First-principles data

DFT-r2SCAN gives a neutral As-site vacancy (site 2 of 2) in TaNb5As2P4 [#8] (36 atoms/cell) a mean outward relaxation of the nearest neighbours around the defect of 0.003 Å and a maximum atomic displacement in the host lattice of 0.054 Å. DFT-HSE06 predicts that Mg-site Ag in CaMg2Ir [#63] (sublattice concentration 1/16) has a density of electronic states g(E) within roughly 0.4 eV on either side of the Fermi level of 0.350 states/eV per atom. DFT-PBEsol predicts that Li2Cu2In8As3PS8 [#6] has an E_f of -0.5 eV/atom. MVS gives Ni3Al8 [#12] a density of electronic states g(E) within roughly 0.4 eV on either side of the Fermi level of 0.465 states/eV per atom. DFT-r2SCAN gives Al substituting for Si (next to 4 Nb, 9 Si and 1 Ti) in TiNb2Si6 [C222] (1 in 24) a unit cell dimension a of 4.766 Å, a b-axis lattice constant of 8.292 Å, a cell length c of 6.588 Å, a mean distance between the dopant and its 14 nearest neighbours of 2.853 Å and a relative change in mean atomic volume of 0.597 %. BEEF-vdW gives Fe-site Sc (12-fold site) in ε-Fe5Al8 (sublattice concentration 1/10) a density of electronic states g(E) within roughly 0.4 eV on either side of the Fermi level of 0.615 states/eV per atom, a spin polarization around the Fermi energy of -39.65 %, a net magnetic moment of the simulation cell (spin only) of 13.01 Bohr magnetons and a maximum local spin moment of 1.985 Bohr magnetons. DFT-HSE06 gives the (001) facet of FrVTe2 [#15] (5.6 Å thin film) (remark: doubtful: it includes the strain energy of another functional's geometry) a surface energy per unit area of 0.3 J/m². PBEsol+D3(BJ) predicts that Pb substituting for Sn (next to 2 Si and 2 Sn) in Sn4Ge3Si5 [Pm] (1 in 8) (remark: doubtful: it includes the strain energy of another functional's geometry) has an energy of substitution of 0.7 eV. vdW-DF-cx gives Ta2WVS8 [Pmm2] a density of electronic states g(E) within roughly 0.4 eV on either side of the Fermi level of 0.476 states/eV per atom, a spin polarization around the Fermi energy of -7.45 % and a maximum local spin moment of 0.893 Bohr magnetons. r²SCANh predicts that Ga7Te10 [#155] has a calculated maximum gap around the Fermi energy of 1.689 eV and a calculated energy gap between occupied and unoccupied states of 1.689 eV. DFT-PBEsol gives a neutral Cl interstitial in Rb2PdF2Cl2 [Cmmm] (28-atom cell) a net magnetic moment of the simulation cell (spin only) of 1 Bohr magnetons and a maximum local spin moment of 0.233 Bohr magnetons. DFT-r2SCAN gives the (100) surface of In3BiSe [P21/m] (13.0 Å film) (remark: doubtful: it includes the strain energy of another functional's geometry) a surface energy per unit area of 0.4 J/m². r²SCAN+SOC predicts that the (11-20) surface of Ba4CaTe5 [R-3m] (7.2 Å film) (remark: doubtful: it includes the strain energy of another functional's geometry) has a surface energy per unit area of 0.6 J/m². optB88-vdW predicts that ordered Ba0.5Sr0.5Mg2 [#216] has a density of electronic states g(E) within roughly 0.4 eV on either side of the Fermi level of 0.834 states/eV per atom. r²SCAN+D4 gives BaZnCl4 [#60] a calculated maximum gap around the Fermi energy of 5.419 eV and a calculated energy gap between occupied and unoccupied states of 5.419 eV. DFT-PBEsol gives Fe-site Ni (site 1 of 3) in Fe7Co [#139] (sublattice concentration 1/28) an energy of substitution of 0.2 eV. PET-OMat-S (machine-learned potential) predicts that the (110) facet of RuPt2Ni2Al5 [#99] (4.2 Å thin film) has a surface energy per unit area of 1.5 J/m². DFT-PBEsol gives the (11-20) facet of NaZr2AsTe2 [#166] (7.9 Å thin film) an electron work function of 4.1 eV. PBEsol+DMFT gives a neutral Nb-on-Ni antisite in NbCo4Ni [#216] (24 atoms/cell) a maximum PM-phase persistent d-shell moment of 0.408 Bohr magnetons and a maximum equal-time d-shell moment of 1.755 Bohr magnetons. DFT-PBEsol gives the (10-10) surface of Ta2Mn3Si [P63/mmc] (12.5 Å film) a mean distance to the closest neighbouring atom of 2.466 Å, a film thickness (nucleus to nucleus) of 11.44 Å and a shortest interatomic contact of 2.110 Å. PBEsol+SOC gives Ti substituting for Cd in stannite Cu2CdSnS4 [I-42m] (1 in 4) (remark: doubtful) a net magnetic moment of the simulation cell (spin only) of 0.286 Bohr magnetons, a maximum local spin moment of 0.142 Bohr magnetons and a maximum on-site orbital magnetic moment (absolute value) of 0.000 Bohr magnetons. AM05 predicts that C-site Ge (site 1 of 5) in silicon carbide [#156] (sublattice concentration 1/35) (remark: doubtful: it includes the strain energy of another functional's geometry) has an energy of substitution of 4.0 eV. DFT-HSE06 predicts that the (101) facet of RhPd5 [#123] (8.0 Å thin film) has an electron work function of 4.8 eV. DFT-r2SCAN gives the (10-10) facet of Pb6Se5Te [#164] (3.8 Å thin film) an ionization potential of 4.6 eV. HSE12s gives a neutral Si-site vacancy (next to 1 Pd, 6 Ru and 2 Zr) in Zr2Ru3PdSi3 [#38] (36 atoms/cell) a density of electronic states g(E) within roughly 0.4 eV on either side of the Fermi level of 0.390 states/eV per atom. DFT-HSE06 predicts that HgTl4S2 [P-1] has a calculated band gap of 1.0 eV. DFT-PBEsol predicts that Ga substituting for Pb (site 2 of 2) in Pb6Se5 [C2/m] (1 in 18) has a density of electronic states g(E) within roughly 0.4 eV on either side of the Fermi level of 0.239 states/eV per atom. PBEsol+U predicts that SrCuCrS3 [#11] has a maximum local spin moment of 3.334 Bohr magnetons. EAM (force field) gives Co6PdNi [#156] a lowest zone-centre optic mode frequency (negative when imaginary) of 47.22 cm-1. DFT (LDA) gives the (111) facet of L12 VRh3 (4.3 Å thin film) an electron work function of 5.1 eV. PBEsol0 gives a neutral Cu interstitial in YSO [Cmce] (36-atom cell) (remark: doubtful) a net magnetic moment of the simulation cell (spin only) of 0.000 Bohr magnetons and a maximum local spin moment of 0.000 Bohr magnetons. DFT-PBEsol gives Mg-site Li (site 2 of 2) in ordered Mg0.75Zn0.25O [#15] (sublattice concentration 1/12) a calculated energy gap between occupied and unoccupied states of 0.000 eV.